DFT results

Q: What does r2SCAN meta-GGA give for Sr2AgMoO6 (#14) (remark: elastically unstable)?
A: The C44 is 60.4 GPa, the C55 is 52.6 GPa, the C66 is -65.8 GPa, the C15 is 4.0 GPa, the C25 is -8.5 GPa and the C35 is 16.4 GPa.

Q: What does r2SCAN meta-GGA give for YAu4In (#65)?
A: The C11 is 173 GPa, the C12 is 94.8 GPa, the C13 is 56.1 GPa, the C22 is 164 GPa, the C23 is 100 GPa and the C33 is 171 GPa.

Q: What does r²SCAN+U give for Mn5W(PO4)6 (#1)?
A: The C24 is 6.0 GPa, the C25 is -3.9 GPa, the C26 is 9.6 GPa, the C34 is 4.3 GPa, the C35 is -18.5 GPa and the C36 is -0.8 GPa.

Q: What does r²SCAN+rVV10 give for BaAsN (#187)?
A: The C11 is 60.5 GPa, the C12 is 44.5 GPa, the C13 is 10.2 GPa, the C33 is 121 GPa and the C44 is 13.9 GPa.

Task: estimate the r2SCAN meta-GGA result for double perovskite Ca2MgTeO6.
Answer: C44 104 GPa, C55 87.8 GPa, C66 71.0 GPa, C15 3.2 GPa, C25 -2.9 GPa and C35 4.1 GPa

Q: What does r2SCAN meta-GGA give for Mn5Sn (#65)?
A: The C44 is 66.5 GPa, the C55 is 74.8 GPa and the C66 is 64.1 GPa.

Task: estimate the r²SCAN+rVV10 result for C10H6Cl6CoN2 (P-4b2).
Answer: C11 27.2 GPa, C12 13.1 GPa, C13 9.3 GPa, C33 38.3 GPa, C44 4.8 GPa and C66 16.2 GPa

Q: What does r2SCAN meta-GGA give for ScHfCo (#12)?
A: The C46 is 3.1 GPa.

Q: What does r2SCAN meta-GGA give for Zn2InGaO5 (Cm)?
A: The C11 is 252 GPa, the C12 is 146 GPa, the C13 is 119 GPa, the C22 is 263 GPa, the C23 is 120 GPa and the C33 is 190 GPa.

Task: estimate the r2SCAN meta-GGA result for LiYSiO4 (#14).
Answer: C44 45.4 GPa, C55 53.4 GPa, C66 68.1 GPa, C15 4.7 GPa, C25 6.9 GPa and C35 -2.5 GPa

Task: estimate the r2SCAN meta-GGA result for Zr2Se (Pnnm).
Answer: C11 214 GPa, C12 62.8 GPa, C13 94.1 GPa, C22 192 GPa, C23 112 GPa and C33 186 GPa

Q: What does r2SCAN meta-GGA give for LaY2ScP4 (#10)?
A: The C44 is 68.8 GPa, the C55 is 70.2 GPa, the C66 is 57.9 GPa, the C15 is -16.4 GPa, the C25 is 16.7 GPa and the C35 is 0.2 GPa.

Task: estimate the r²SCAN+U result for NiVO4 (#12).
Answer: C46 -1.2 GPa

Task: estimate the r2SCAN meta-GGA result for Sc2Rh2Ga3Ge (#8).
Answer: C46 2.9 GPa

Q: What does r²SCAN+rVV10 give for MnC10O2N8H8 (#2)?
A: The C44 is 11.0 GPa, the C55 is 9.0 GPa, the C66 is 7.7 GPa, the C14 is 2.6 GPa, the C15 is 1.2 GPa and the C16 is -6.3 GPa.

Task: estimate the r²SCAN+rVV10 result for Tm(NO3)3 (#14).
Answer: C46 -0.2 GPa

Task: estimate the r2SCAN meta-GGA result for Ca2MgWN4 (#31) (remark: elastically unstable).
Answer: C11 159 GPa, C12 78.1 GPa, C13 70.7 GPa, C22 177 GPa, C23 93.9 GPa and C33 109 GPa

Q: What does r2SCAN meta-GGA give for HfSbS (C2/m)?
A: The C11 is 144 GPa, the C12 is 54.6 GPa, the C13 is 9.8 GPa, the C22 is 69.0 GPa, the C23 is 35.4 GPa and the C33 is 40.6 GPa.

Q: What does r2SCAN meta-GGA give for Ti (R-3m)?
A: The C11 is 189 GPa, the C12 is 92.6 GPa, the C13 is 70.7 GPa, the C33 is 200 GPa, the C44 is 44.9 GPa and the C14 is 7.8 GPa.

Q: What does r2SCAN meta-GGA give for SrLaN2 (#12)?
A: The C46 is 9.5 GPa.

Q: What does r²SCAN+rVV10 give for ZnC2H6 (#14)?
A: The C11 is 19.7 GPa, the C12 is 6.1 GPa, the C13 is 5.4 GPa, the C22 is 17.1 GPa, the C23 is 11.6 GPa and the C33 is 15.0 GPa.

Task: estimate the r²SCAN+rVV10 result for C11H12ClFN2O2 (#2).
Answer: C45 -2.2 GPa, C46 3.7 GPa and C56 -2.4 GPa

Task: estimate the r2SCAN meta-GGA result for Sr6AlIr2O12 (#12).
Answer: C46 0.0 GPa

Q: What does r2SCAN meta-GGA give for skutterudite Sn3Ir2Se3 (R-3)?
A: The C15 is 0.2 GPa.